compound	case	method	remark	decadic logarithm of the uptake rate ratio r(Mo(110))/r(SiOCH) at 250 °C	decadic logarithm of the uptake rate ratio r(Mo(110))/r(SiOCH) at 400 °C	decadic logarithm of the uptake rate ratio r(Mo(110))/r(SiOCH) at 550 °C
bare Mo(110) vs. methylated a-SiO$_{2}$ as a SiOCH model (2.8 nm⁻² Si-CH$_{3}$, 1.4 nm⁻² OH)	initial uptake of MoCl5 after the inhibitor 3-hexyne (100 Pa; a layer with a one-molecule gap in each cell wherever it stays), gas-phase precursor at a pressure of 10 Pa	transition-state theory on r2SCAN+rVV10 (no better than guessing on published processes)	this method missed its lab check on sticking probabilities; first steps on ideal surfaces, not a film's selectivity; one patch of a glass that a learned potential made; the slab may have a lower form; this approach missed its lab check on selectivity; uptake on Mo(110) may be too high	3.3	3.7	3.9